{"formula": "ordered Mg0.5Hg0.5S", "sg": "P3m1", "xc": "r²SCAN", "frequency of the lowest Γ-point optical mode (negative values denote imaginary frequencies) [cm^-1]": 21.48}
{"formula": "MoAl5", "sg": "Amm2", "xc": "r²SCAN", "mass per unit volume [g/cm³]": 4.146, "nearest-neighbor distance averaged over all atoms [angstrom]": 2.739, "a-axis length [angstrom]": 4.606, "lattice parameter b [angstrom]": 2.805, "lattice parameter c [angstrom]": 14.32, "average distance from the Mo site to its 12 nearest neighbors [angstrom]": 2.781, "measured": "MoAl5 (phase not stated): density 3.981 g/cm³ (X-ray)"}
{"formula": "LaAgOSe", "sg": "P4/nmm", "case": "uniaxially strained by -1% along [001]", "xc": "MACE-MPA-0 (machine-learned potential)", "frequency of the lowest Γ-point optical mode (negative values denote imaginary frequencies) [cm^-1]": 41.23}
{"formula": "In5Ga2P3Bi4", "sg": "R3m", "xc": "GGA-PBEsol", "second-order elastic constant C33 [GPa]": 82.35, "second-order elastic constant C44 [GPa]": 14.40, "νH": 0.349, "polycrystalline longitudinal elastic wave velocity vl [km/s]": 3.171, "S-wave velocity of the polycrystalline material [km/s]": 1.529, "elastic Debye temperature θD [K]": 163.7}
{"formula": "B5N2As3", "sg": "Imm2", "xc": "r²SCAN", "cell volume per atom [A^3/atom]": 10}
{"formula": "ordered Mg0.5Zn0.5BeSe2", "sg": "P-42m", "xc": "GGA-PBEsol", "frequency of the lowest Γ-point optical mode (negative values denote imaginary frequencies) [cm^-1]": 77.83}
{"formula": "ordered Ga0.2Al0.8P0.4As0.6", "sg": "I-4m2", "case": "[110] axis strained by +1.5%, remaining dimensions unchanged", "xc": "r²SCAN", "strain energy per atom [meV atom⁻¹]": 1.905, "σ_uniaxial (tensile > 0) [GPa]": 1.852}
{"formula": "Re5Ga", "sg": "Cmmm", "xc": "MACE-MPA-0 (machine-learned potential)", "bulk modulus [GPa]": 264}
{"formula": "C15 TiCr2", "case": "sheared by +2.25% between the [001] and [110] axes", "xc": "GGA-PBEsol", "N(E) within ~0.2 eV of EF [states/eV per atom]": 0.541, "strain energy per atom [meV atom⁻¹]": 1.636, "shear component of the stress tensor [GPa]": 1.843}
{"formula": "Co2Al2Si", "sg": "C2/m", "xc": "PBEsol+DMFT", "largest local d moment surviving at long times in the paramagnet [μB]": 0.109, "maximum equal-time d-shell moment [μB]": 1.314, "quasiparticle mass enhancement 1/Z": 1.269}
{"formula": "In2PBi", "sg": "I-42d", "xc": "PET-OMAD-S (machine-learned potential)", "G_VRH [GPa]": 19.80, "isotropic Young's modulus in the Voigt–Reuss–Hill (VRH) scheme [GPa]": 51.88, "second-order elastic constant C11 [GPa]": 63.90, "second-order elastic constant C12 [GPa]": 38.10, "second-order elastic constant C13 [GPa]": 36.69, "second-order elastic constant C33 [GPa]": 59.31}
{"formula": "AgC2N3", "sg": "Pnma", "xc": "B1WC", "calculated bandgap energy [eV]": 4.8}
{"formula": "CuHg2AlS4", "sg": "I-42m", "xc": "DFT-LDA", "harmonic average of the effective mass of holes over crystal directions [m0]": 0.175}
{"formula": "Mg2CdZnSe4", "sg": "P-4m2", "case": "-2% biaxial strain in the (110) plane", "xc": "r²SCAN", "frequency of the lowest Γ-point optical mode (negative values denote imaginary frequencies) [cm^-1]": 42.43, "mean electronic dielectric constant ε∞": 5.221, "polarization-averaged long-wavelength refractive index": 2.285}
{"formula": "LiNbS3", "sg": "R3c", "xc": "GGA-PBEsol", "remark": "doubtful", "mean electronic dielectric constant ε∞": 19.16, "polarization-averaged long-wavelength refractive index": 4.378}
{"formula": "BaTaO3", "sg": "Pm-3m", "xc": "HSE03+SOC", "calculated bandgap energy [eV]": 0.0}